Calculated properties

- PrPmV$_{2}$O$_{8}$ (space group I-4m2): r2SCAN electron density-of-states effective mass 1.1 m₀, CB effective density of states at 300 K 3e+19 cm⁻³, energy distance from the lowest conduction band to the next 0.71 eV, effective mass (holes) 4.2 m₀, hole DOS effective mass 7.8 m₀, VB effective density of states at 300 K 5.5e+20 cm⁻³
- Gd2H2BrCl3 (space group P3m1): r2SCAN+rVV10 electron density-of-states effective mass 18 m₀, CB effective density of states at 300 K 1.9e+21 cm⁻³, energy of the next same-spin conduction band above the lowest conduction band 0.00 eV, effective mass (holes) 2.9 m₀, hole DOS effective mass 4.1 m₀, VB effective density of states at 300 K 2.1e+20 cm⁻³
- Ac3BiSn4O14 (space group R-3m): r2SCAN electron density-of-states effective mass 0.45 m₀, CB effective density of states at 300 K 7.7e+18 cm⁻³, energy distance from the lowest conduction band to the next 1.53 eV, effective mass (holes) 3.0 m₀, hole DOS effective mass 10 m₀, VB effective density of states at 300 K 7.9e+20 cm⁻³
- CsKFe$_{4}$S$_{6}$ (space group Amm2): r2SCAN electron density-of-states effective mass 14 m₀, CB effective density of states at 300 K 1.3e+21 cm⁻³, energy of the next same-spin conduction band above the lowest conduction band 0.00 eV, effective mass (holes) 7.5 m₀, hole DOS effective mass 7.8 m₀, VB effective density of states at 300 K 5.5e+20 cm⁻³
- Li$_{2}$Tl$_{2}$NiF$_{6}$ (space group R-3m): r2SCAN+U electron density-of-states effective mass 1.6 m₀, CB effective density of states at 300 K 4.9e+19 cm⁻³, energy of the next same-spin conduction band above the lowest conduction band 0.59 eV, effective mass (holes) 5.2 m₀, hole DOS effective mass 13 m₀, VB effective density of states at 300 K 1.1e+21 cm⁻³
- LiHfNiAl (space group F-43m): r2SCAN electron density-of-states effective mass 4.2 m₀, CB effective density of states at 300 K 2.1e+20 cm⁻³, energy distance from the lowest conduction band to the next 1.44 eV, effective mass (holes) 0.89 m₀, hole DOS effective mass 4.9 m₀, VB effective density of states at 300 K 2.7e+20 cm⁻³
- C$_{10}$H$_{22}$Cl$_{6}$Ga$_{2}$Se$_{2}$ (space group P-1): r2SCAN+rVV10 electron density-of-states effective mass 2.0 m₀, CB effective density of states at 300 K 6.9e+19 cm⁻³, energy distance from the lowest conduction band to the next 0.10 eV, effective mass (holes) 3.8 m₀, hole DOS effective mass 5.0 m₀, VB effective density of states at 300 K 2.8e+20 cm⁻³
- Na$_{3}$Fe$_{3}$(PO$_{4}$)$_{4}$ (space group C2/c): r2SCAN+U electron density-of-states effective mass 24 m₀, CB effective density of states at 300 K 3e+21 cm⁻³, energy of the next same-spin conduction band above the lowest conduction band 0.00 eV, effective mass (holes) 48 m₀, hole DOS effective mass 13 m₀, VB effective density of states at 300 K 1.1e+21 cm⁻³
- VP$_{2}$O$_{7}$ (space group C2/c): r2SCAN+U electron density-of-states effective mass 13 m₀, CB effective density of states at 300 K 1.2e+21 cm⁻³, energy of the next same-spin conduction band above the lowest conduction band 0.07 eV, effective mass (holes) 39 m₀, hole DOS effective mass 18 m₀, VB effective density of states at 300 K 1.9e+21 cm⁻³
- Fr$_{2}$NaMo$_{3}$F$_{12}$ (space group R-3m): r2SCAN+U electron density-of-states effective mass 0.38 m₀, CB effective density of states at 300 K 5.8e+18 cm⁻³, energy of the next same-spin conduction band above the lowest conduction band 0.17 eV, exchange splitting between the conduction band minima of the two spin channels 0.08 eV, effective mass (holes) 7.0 m₀, hole DOS effective mass 9.6 m₀
- Bi4O5F2 (space group P-1): r2SCAN electron density-of-states effective mass 1.6 m₀, CB effective density of states at 300 K 5.1e+19 cm⁻³, energy distance from the lowest conduction band to the next 0.32 eV, effective mass (holes) 1.1 m₀, hole DOS effective mass 1.8 m₀, VB effective density of states at 300 K 6.3e+19 cm⁻³
- InAlSe$_{2}$ (space group C2/c): r2SCAN+rVV10 electron density-of-states effective mass 0.28 m₀, CB effective density of states at 300 K 3.8e+18 cm⁻³, energy distance from the lowest conduction band to the next 2.56 eV, effective mass (holes) 0.44 m₀, hole DOS effective mass 0.71 m₀, VB effective density of states at 300 K 1.5e+19 cm⁻³
- Ba$_{2}$MgAs$_{2}$ (space group Ibam): r2SCAN+rVV10 electron density-of-states effective mass 0.44 m₀, CB effective density of states at 300 K 7.4e+18 cm⁻³, energy distance from the lowest conduction band to the next 0.13 eV, effective mass (holes) 0.45 m₀, hole DOS effective mass 0.48 m₀, VB effective density of states at 300 K 8.4e+18 cm⁻³
- BaLa5Cr5TiO18 (space group P3): r2SCAN+U electron density-of-states effective mass 7.2 m₀, CB effective density of states at 300 K 4.9e+20 cm⁻³, energy of the next same-spin conduction band above the lowest conduction band 0.00 eV, exchange splitting between the conduction band minima of the two spin channels 0.13 eV, effective mass (holes) 10 m₀, hole DOS effective mass 8.5 m₀
- Tl$_{3}$ErBr$_{6}$ (space group C2): r2SCAN+rVV10 electron density-of-states effective mass 0.69 m₀, CB effective density of states at 300 K 1.4e+19 cm⁻³, energy distance from the lowest conduction band to the next 0.89 eV, effective mass (holes) 1.2 m₀, hole DOS effective mass 1.7 m₀, VB effective density of states at 300 K 5.7e+19 cm⁻³
- C$_{30}$H$_{14}$CuF$_{8}$O$_{4}$ (space group P-1): r2SCAN+rVV10 electron density-of-states effective mass 11 m₀, CB effective density of states at 300 K 9.5e+20 cm⁻³, energy of the next same-spin conduction band above the lowest conduction band 0.74 eV, exchange splitting between the conduction band minima of the two spin channels 0.71 eV, effective mass (holes) 23 m₀, hole DOS effective mass 8.6 m₀
- RbHg$_{2}$MnCl$_{8}$ (space group P-1): r2SCAN+U+rVV10 electron density-of-states effective mass 5.5 m₀, CB effective density of states at 300 K 3.3e+20 cm⁻³, energy of the next same-spin conduction band above the lowest conduction band 1.68 eV, effective mass (holes) 6.5 m₀, hole DOS effective mass 6.6 m₀, VB effective density of states at 300 K 4.2e+20 cm⁻³
- K$_{3}$GdI$_{6}$ (space group C2): r2SCAN+rVV10 electron density-of-states effective mass 26 m₀, CB effective density of states at 300 K 3.3e+21 cm⁻³, energy of the next same-spin conduction band above the lowest conduction band 0.04 eV, exchange splitting between the conduction band minima of the two spin channels 0.89 eV, effective mass (holes) 2.5 m₀, hole DOS effective mass 2.1 m₀
- NaBaInS3 (space group Cmcm): r2SCAN+rVV10 electron density-of-states effective mass 0.57 m₀, CB effective density of states at 300 K 1.1e+19 cm⁻³, energy distance from the lowest conduction band to the next 0.15 eV, effective mass (holes) 1.7 m₀, hole DOS effective mass 3.4 m₀, VB effective density of states at 300 K 1.6e+20 cm⁻³
- Fr$_{2}$AgF$_{8}$ (space group I4/mmm): r2SCAN electron density-of-states effective mass 16 m₀, CB effective density of states at 300 K 1.6e+21 cm⁻³, energy of the next same-spin conduction band above the lowest conduction band 0.06 eV, effective mass (holes) 14 m₀, hole DOS effective mass 19 m₀, VB effective density of states at 300 K 2e+21 cm⁻³
- C$_{8}$H$_{12}$N$_{2}$O$_{6}$ (space group P2$_{1}$/c): r2SCAN+rVV10 electron density-of-states effective mass 5.5 m₀, CB effective density of states at 300 K 3.2e+20 cm⁻³, energy distance from the lowest conduction band to the next 0.00 eV, effective mass (holes) 7.9 m₀, hole DOS effective mass 11 m₀, VB effective density of states at 300 K 9.7e+20 cm⁻³
- Al$_{2}$SbTe$_{4}$ (space group P4/nnc): r2SCAN+rVV10 electron density-of-states effective mass 3.9 m₀, CB effective density of states at 300 K 2e+20 cm⁻³, energy distance from the lowest conduction band to the next 0.00 eV, effective mass (holes) 0.71 m₀, hole DOS effective mass 1.4 m₀, VB effective density of states at 300 K 4.3e+19 cm⁻³
- Ni$_{2}$UO$_{2}$(PO$_{4}$)$_{2}$ (space group C2/m): r2SCAN+U electron density-of-states effective mass 35 m₀, CB effective density of states at 300 K 5.2e+21 cm⁻³, energy of the next same-spin conduction band above the lowest conduction band 0.03 eV, effective mass (holes) 3.2 m₀, hole DOS effective mass 3.3 m₀, VB effective density of states at 300 K 1.5e+20 cm⁻³
- MgTiSiO5 (space group P1): r2SCAN electron density-of-states effective mass 7.4 m₀, CB effective density of states at 300 K 5.1e+20 cm⁻³, energy distance from the lowest conduction band to the next 0.11 eV, effective mass (holes) 3.1 m₀, hole DOS effective mass 7.1 m₀, VB effective density of states at 300 K 4.7e+20 cm⁻³
- Sr$_{2}$HgO$_{2}$At$_{2}$ (space group C2/m): r2SCAN+rVV10 electron density-of-states effective mass 0.33 m₀, CB effective density of states at 300 K 4.7e+18 cm⁻³, energy distance from the lowest conduction band to the next 1.78 eV, effective mass (holes) 0.73 m₀, hole DOS effective mass 1.3 m₀, VB effective density of states at 300 K 3.5e+19 cm⁻³
- CsSnICl2 (space group P21/m): r2SCAN+rVV10 electron density-of-states effective mass 1.9 m₀, CB effective density of states at 300 K 6.4e+19 cm⁻³, energy distance from the lowest conduction band to the next 0.06 eV, effective mass (holes) 0.69 m₀, hole DOS effective mass 2.6 m₀, VB effective density of states at 300 K 1.1e+20 cm⁻³
- ZrHSeBr (space group R3m): r2SCAN+rVV10 electron density-of-states effective mass 4.6 m₀, CB effective density of states at 300 K 2.5e+20 cm⁻³, energy distance from the lowest conduction band to the next 0.32 eV, effective mass (holes) 0.79 m₀, hole DOS effective mass 3.6 m₀, VB effective density of states at 300 K 1.7e+20 cm⁻³
- silica (SiO$_{2}$) (space group P2/c): r2SCAN electron density-of-states effective mass 0.64 m₀, CB effective density of states at 300 K 1.3e+19 cm⁻³, energy distance from the lowest conduction band to the next 0.35 eV, effective mass (holes) 9.8 m₀, hole DOS effective mass 6.2 m₀, VB effective density of states at 300 K 3.9e+20 cm⁻³
- WP$_{4}$O$_{12}$ (space group C2/c): r2SCAN+U electron density-of-states effective mass 13 m₀, CB effective density of states at 300 K 1.1e+21 cm⁻³, energy of the next same-spin conduction band above the lowest conduction band 0.98 eV, effective mass (holes) 27 m₀, hole DOS effective mass 22 m₀, VB effective density of states at 300 K 2.6e+21 cm⁻³
- C11H22N2S4 (space group P21): r2SCAN+rVV10 electron density-of-states effective mass 3.4 m₀, CB effective density of states at 300 K 1.6e+20 cm⁻³, energy distance from the lowest conduction band to the next 0.02 eV, effective mass (holes) 18 m₀, hole DOS effective mass 13 m₀, VB effective density of states at 300 K 1.1e+21 cm⁻³
- BaInAlTe$_{4}$ (space group P4/nbm): r2SCAN+rVV10 electron density-of-states effective mass 0.27 m₀, CB effective density of states at 300 K 3.6e+18 cm⁻³, energy distance from the lowest conduction band to the next 1.32 eV, effective mass (holes) 0.91 m₀, hole DOS effective mass 2.9 m₀, VB effective density of states at 300 K 1.2e+20 cm⁻³
- KPaUO$_{6}$ (space group Imma): r2SCAN electron density-of-states effective mass 19 m₀, CB effective density of states at 300 K 2e+21 cm⁻³, energy distance from the lowest conduction band to the next 0.00 eV, effective mass (holes) 2.5 m₀, hole DOS effective mass 3.4 m₀, VB effective density of states at 300 K 1.5e+20 cm⁻³